compound, symmetry, case, functional, remark, result
amorphous In-Zn-O with In:Zn = 5:1, -, "In atom (bonded to 6 O; 3.23 Å from the defect) at interstitial H (charge +1; as a hydroxyl; nearest metals In at 2.6 Å, In at 2.7 Å, In at 2.9 Å, In at 3.0 Å and In at 3.2 Å)", r²SCAN, "such values missed their lab check, which had only other elements; a learned potential made the glass; the sign means little, as η is near 1", quadrupole coupling C_Q of ¹¹⁵In 182 MHz; field-gradient asymmetry η 0.92
bare Mo(110), -, "MoCl5 adsorbed on a full inhibitor layer of hexanethiol (bound by HexSH → C6H13* + S* + ½ H2; 2.6 per nm²), less one molecule per cell,, 1.54 nm² cell, gas at 10 Pa", transition-state theory on r²SCAN+rVV10, not checked against measurements; with estimated vibrations, "log10 of the equilibrium fractional coverage by the intact molecule, ignoring reactions (400 °C) 0.0"
titanium nitride, "Fm-3m, no. 225", "type A step edge (close-packed, square-microfaceted) on the nitrogen-terminated (111) face, unreconstructed single-layer step, vicinal (335) surface, terrace width 9.5 Å, second most stable edge termination in PBEsol at mid-range chemical potentials, lowest-coordinated atom Ti (CN 3), deficit of 1.3 N atoms per period relative to bulk and terraces", r²SCAN+rVV10 on rescaled PBEsol geometries, "this method missed its lab check; a single point with large forces left, so relaxing it would change the energy; run without spin, though a magnetic state lies lower; the unreconstructed terrace may be unstable against steps", "step formation energy per period (chemical potentials midway between the pure elements' limits) -213 meV; step formation energy per length (chemical potentials midway between the pure elements' limits) -71.1 meV/Å; step formation energy per period (Ti-rich, at pure Ti's chemical potential) -2940 meV; step formation energy per period (N-rich, at pure N's chemical potential) 2515 meV"
acid–base equilibrium [Ir(OH)2(H2O)4]²⁺ ⇌ H⁺ + [Ir(OH)3(H2O)3]⁺ in aqueous medium, -, -, r²SCAN-D4/SMD//B3LYP-D4 with no outer waters and a literature proton hydration energy, the same calculation in ωB97M-V/SMD missed its lab check; the method's mean absolute error on like measurements is 4.0 log units, pKa at 25 °C -3.0
short-circuited RuAl/PbTiO3/RuAl (001) heterostructure with Ru-terminated RuAl and with PbTiO3 in the tetragonal P4mm phase, -, "17-cation-layer film, PbO termination, CsCl-structured RuAl strained to the film lattice, abrupt monodomain model, polarization pointing from the first layer to the last", r²SCAN+rVV10, not checked against measurements; the electrode is strained by up to 8.0%, out-of-plane polar cation-anion offset in cation plane 1 0.49 Å; out-of-plane polar cation-anion offset in cation plane 2 0.35 Å; out-of-plane polar cation-anion offset in cation plane 3 0.50 Å; out-of-plane polar cation-anion offset in cation plane 4 0.36 Å; out-of-plane polar cation-anion offset in cation plane 5 0.50 Å; out-of-plane polar cation-anion offset in cation plane 6 0.36 Å
Nb2/Cu(111), -, "best structure from the search, no reaction with the substrate", GGA-PBEsol, the same calculation in r2SCAN+rVV10 missed its lab check, binding energy per atom against isolated adatoms (positive if bound) 1.52 eV; energy to detach one atom as an isolated adatom 3.04 eV; energy per atom relative to the bulk metal 2.24 eV
α-cristobalite SiO2(101) with 4.9 single silanols per nm², -, "reaction O-AlMe2* + NH2 → O-AlMe(CH2)* + NH3 (hydrogen abstraction by a radical; following O-H* + AlMe3 → O-AlMe2* + CH4; the grafted Al is bonded to one O and one OH of the surface), 1.63 nm² cell", r²SCAN+rVV10, not checked against measurements, "reaction energy (from the separated reactants to the separated products) -0.43 eV; reaction energy (from the separated reactants to the adsorbed products, before desorption) -0.78 eV; desorption energy of the gaseous product 0.35 eV"
Si-terminated tetragonal MoSi2(112) with one Mo atom 3.1 Å below the surface replaced by Ta, -, -, RPBE on rescaled rev-vdW-DF2 geometries, the same calculation in rev-vdW-DF2 missed its lab check on pure metals, "substitution energy (Ta taken from solid Ta, Mo returned to solid Mo) 0.50 eV; segregation energy (from the like site 5.0 Å deep, negative if this site is favored) -0.05 eV"
monoclinic (P21/c) HfO2 with La on 6.25% of the cation sites and compensating vacancies on 1.56% of the O sites, -, "clamped to the polar phase's (111) plane at -3% biaxial strain, in its own lowest orientation, one quasi-random Hf30La2O63 cell", LDA, not checked against measurements, shortest edge of the pseudocubic cell 5.041 Å; middle edge of the pseudocubic cell 5.073 Å; longest edge of the pseudocubic cell 5.215 Å
ruthenium aluminide, "Pm-3m, no. 221", H_i diffusion, r²SCAN+rVV10 on rescaled r²SCAN geometries, not checked against measurements, migration barrier for diffusion in three dimensions (without zero-point energy) 0.19 eV; migration barrier for diffusion in three dimensions (with zero-point energy from r2SCAN) 0.13 eV
melt-quenched amorphous InGaZnO4 (quench rate 270 K/ps), -, "O atom (neighbours Ga at 1.85 Å (which has 4 O), Ga at 1.96 Å (4 O), Zn at 2.00 Å (4 O); 2.29 Å from the defect) at an O vacancy (charge +2; the missing O was bonded to 1 In, 1 Ga and 1 Zn; nearest metals In at 1.9 Å, Zn at 2.0 Å, Ga at 2.5 Å, Ga at 3.1 Å and Ga at 3.3 Å)", HSE06 ΔSCF on r²SCAN geometries, "not checked against measurements; a learned potential made the glass; without the cell's charged background, about 0.2 eV higher per unit of positive charge", core-level O 1s binding-energy shift (relative to its element's mean in the defect-free film) 0.87 eV
neutral Li atom interacting with a neutral Zn atom in vacuum, -, "lowest state found, impact parameter b = 0, vs. E_cm", scalar-relativistic PBE0, not checked against measurements, distance of closest approach (at 1 eV) 1.935 Å; distance of closest approach (at 3 eV) 1.588 Å; distance of closest approach (at 10 eV) 1.190 Å; distance of closest approach (at 30 eV) 0.889 Å; distance of closest approach (at 100 eV) 0.636 Å; distance of closest approach (at 300 eV) 0.4327 Å
tBuCOOH adsorbed on bare β-Mo2N(001), -, "intact molecule, surface coverage 0.69 nm^-2", rev-vdW-DF2, "the surface is metastable, as it has a lower form", shortest bond from adsorbate O to surface Mo 2.03 Å
SiO2-on-silicon system with (110) substrate orientation, -, Si atom (bonded to 5 O at 1.65 to 1.83 Å; 1.8 Å from the defect's centre; 4.7 Å into the amorphous SiO2 from the interface) at an O dangling bond (backed by one Si) (charge -1; 5.8 Å into the amorphous SiO2 from the interface) in a stack, HSE06 ΔSCF, atoms' shifts narrowly missed their lab check; one small model of the interface; atoms move off their sites; the frozen core made Si's shifts 12% too large in test molecules; includes this model's interface dipole, core-level Si 2p binding-energy shift (relative to the mean line inside the Si without the defect) 2.85 eV
Si0.5Ge0.5(100)-2×1 passivated with one chlorine atom per dimer atom, -, "one impact of a neutral 25 eV Ar atom, incident along the normal, aimed at a point 0.1 Å from the middle of the widest gap between the top atoms, on a line that passes 1.85 Å from Ge 1.2 Å below the top and 0.23 Å from Ge 2.5 Å below the top, slab at 0 K", r²SCAN+rVV10 on r²SCAN geometries, "not checked against measurements; one trajectory, not a mean", "lasting energy change (of the relaxed slab and whatever left it, at rest, over the untouched slab and the free projectile) 6.58 eV"
nickel disilicide, "Fm-3m, no. 225", "free-standing [110] nanowire (d = 1.66 nm), 63 atoms per unit cell, composition Ni21Si42", PBEsol on rescaled r²SCAN geometries, -, density of states at the Fermi level 0.379 states/(eV atom)
amorphous In-Ga-Zn oxide (In:Ga:Zn = 3:1:1), -, "In atom (bonded to 5 O at 2.09 to 2.21 Å), defect-free, quenched sample 1", r²SCAN, "such values missed their lab check, which had only other elements; a learned potential made the glass", quadrupole coupling C_Q of ¹¹⁵In -89 MHz; field-gradient asymmetry η 0.32
*MoO(OH)Br2 → *MoO2Br2 + *H on Mo3Si(110) (Si-terminated), -, -, harmonic transition-state theory on optB88-vdW//rev-vdW-DF2, the same calculation in rev-vdW-DF2 missed its lab check on barriers, "log10 of the forward rate constant in s⁻¹ (200 °C) 1.7; log10 of the forward rate constant in s⁻¹ (300 °C) 3.8; log10 of the forward rate constant in s⁻¹ (400 °C) 5.2; log10 of the backward rate constant in s⁻¹ (300 °C, per site at unit coverages) 2.9"
the gas-phase reaction C6H5NH2 + cyclo[CH2SiH2CH2SiH2] → C6H5NHSiH2CH2SiH2CH3, -, second reactant: a molecular model of a carbosilane ring of two Si; surface modeled: a low-k organosilicate, transition-state theory with Eckart tunneling on PBE0-D3(BJ)//ωB97X-D3(BJ), not checked against measurements, "log10 of the rate constant in cm³ molecule⁻¹ s⁻¹ (100 °C, high-pressure limit) -33.9; log10 of the rate constant in cm³ molecule⁻¹ s⁻¹ (200 °C, high-pressure limit) -30.0; log10 of the rate constant in cm³ molecule⁻¹ s⁻¹ (300 °C, high-pressure limit) -27.4; log10 of the rate constant in cm³ molecule⁻¹ s⁻¹ (400 °C, high-pressure limit) -25.6"
"acidic Si–O hydrolysis (cluster: Si(OSiH3)2(OH)-OSiH3, model for: SiO2, etchant: aq. H3O⁺)", -, "explicit solvation by 3 further H2O, 1 mol dm⁻³ etchant, by an associative mechanism", DLPNO-CCSD(T)/CBS//B3LYP-D4 plus ωB97M-V/SMD solvation, "this method missed its lab check; the change with temperature is unreliable; probably too high, as the hydronium must stay beside the bond", "log10 of the Eyring rate per bond in s⁻¹ (80 °C, 1 mol/L of etchant) -3.2; log10 of the Eyring rate per bond in s⁻¹ (160 °C, 1 mol/L of etchant) -2.2"
substitutional nitrogen impurity (N_O) in amorphous In-Ga-Zn-O of composition In:Ga:Zn = 2:1:1, -, "charge -1, as a nitride ion, with N bonded to Ga at 1.90 Å, Zn at 2.09 Å, In at 2.12 Å, In at 2.20 Å", r²SCAN, a learned potential made the glass, "highest harmonic wavenumber of the defect's atoms, with the host held 686 cm-1; Bader charge of that N -1.53 e"
organosilicate glass (SiCOH) with CH2 as a quarter of its bridges (modelled as Si32C16O48H32), -, "reaction Si-O + H2O → Si-OH + H-O of one molecule with one Si-O bond, at one 1.63 Å bond picked as typical, with the attacked Si bonded to 2 O and 2 C, and the leaving O to 2 Si at an angle of 145° to the bond, with the molecule beside it, before it reacts", r²SCAN+rVV10, the glass is a bond-switching model, distance from the attacked Si to the leaving O 1.63 Å; distance from the attacked Si to the molecule's O 4.06 Å; distance from the molecule's O to the transferred H 0.97 Å; distance from the leaving O to the transferred H 4.73 Å
a free-standing (100) film of 6 cation layers cut from polar orthorhombic (Pca21) ZrO2, -, "polar axis c, with 1 × (3 O replaced by 2 N) on each face per 26 Å² cell", r²SCAN+rVV10, not checked against measurements, spacing between cation layers 1 and 2 (counted from the face with the higher vacuum level) 2.450 Å; spacing between cation layers 2 and 3 (counted from the face with the higher vacuum level) 2.612 Å; spacing between cation layers 3 and 4 (counted from the face with the higher vacuum level) 2.634 Å; spacing between cation layers 4 and 5 (counted from the face with the higher vacuum level) 2.613 Å; spacing between cation layers 5 and 6 (counted from the face with the higher vacuum level) 2.447 Å
surface reaction CH3C(C)CH* + O* ⟶ CH2C(C)CH* + OH* on the Ru(10-15) slab, -, -, rev-vdW-DF2, -, C-H distance in the transition state (breaking bond) 1.48 Å; H-O distance in the transition state (forming bond) 1.18 Å; magnitude of the transition state's imaginary frequency (rigid slab) 1288 cm-1; net Bader charge on the adsorbate in the transition state -1.41 e; zero-point correction to the forward barrier -0.14 eV
HfClBr3⁺ → Br⁺ + HfClBr2 in the gas phase, -, -, ωB97M-V//ωB97X-D3(BJ), not checked against measurements, dissociation energy at 0 K 5.65 eV
O1-CoO2, P-3m1, -, r²SCAN+rVV10//rev-vdW-DF2, not checked against measurements; has imaginary modes; open d shells are described poorly without a U, harmonic enthalpy of formation at 298 K (from solid Co and O2 gas at 1 bar) -1.051 eV/atom
neutral P atom interacting with a neutral Ir atom in vacuum, -, "lowest state found, impact parameter b = 0, vs. E_cm", scalar-relativistic MP2, not checked against measurements, distance of closest approach (at 1000 eV) 0.581 Å
rutile TiO2/GeO2 (001) superlattice, -, "3 and 1 cation planes in turn, stress-free, space group Amm2, the ideal rutile cell's axes a ≤ b, single domain at 0 K and fixed strain", LDA, "the same calculation in r2SCAN+rVV10 missed its lab check; the cell is polar, so this may be a frozen ferroelectric's response; undoped rutile TiO2 comes out much too soft", mean static permittivity 73.1; static permittivity normal to the layers 105; static permittivity along a 57.2; static permittivity along b 57.2; static permittivity along c 105
H-passivated Si(111) surface with one H bonded to each top-layer Si, -, "band of the antisymmetric deformation of CH3 bonded to N (mixed with the umbrella of CH3 bonded to N; the lower in wavenumber of 2 such; 3 modes per cell) at the reacting site after the step Si-H* + Hf(NEtMe)4 → Si-Hf(NEtMe)3* + HNEtMe, cell area 1.2 nm²", r²SCAN+rVV10, "not checked against measurements; this method's intensities are noisy on Si and Ge, and weak ones by twofold or more; the product may have lower forms", "infrared intensity (per cell, field normal to the surface) 8.0 km/mol"
3C-SiC, F-43m, "Ni on Si's site, charge +2, no free-carrier scattering, 1e20 defects/cm³", HSE06 (partly with r²SCAN force constants) + T-matrix and Boltzmann transport, "the same calculation in r2SCAN missed its lab check on dopants that give free carriers; the defect's scattering is probably a little low; may not be converged in the phonon mesh; from a small supercell, whose images affect the defect strongly", lattice thermal conductivity at 300 K (free paths limited by boundaries to 20 nm) 29.6 W/(m K); lattice thermal conductivity at 300 K (free paths limited by boundaries to 100 nm) 63.9 W/(m K); lattice thermal conductivity at 300 K (free paths limited by boundaries to 1000 nm) 115 W/(m K)
gaseous Ge(SH)2, -, name: bis(sulfanyl)germanium, PBE0-D3(BJ)//ωB97X-D3(BJ), not checked against measurements, vertical ionization energy 9.19 eV; adiabatic ionization energy 8.87 eV; vertical electron affinity 0.61 eV; adiabatic electron affinity 0.95 eV; anion vertical detachment energy 1.44 eV
β-Si3N4(0001) surface with 6.0 NH2/nm² and 6.0 NH/nm², -, "reaction N-SiHCl2* + NH3 → N-SiHCl(NH2)* + HCl (co-reactant's ligand exchange; following N-H* + SiHCl3 → N-SiHCl2* + HCl; the grafted Si is bonded to one NH of the surface), 1.50 nm² surface cell", RPBE//r²SCAN+rVV10, not checked against measurements, "adsorption energy before reaction (negative if bound) 0.26 eV; reaction energy (from the separated reactants to the separated products) 0.52 eV; reaction energy (from the separated reactants to the separated products, at the best site found) 0.46 eV; reaction energy (from the separated reactants to the adsorbed products, before desorption) 0.36 eV; desorption energy of the gaseous product 0.16 eV"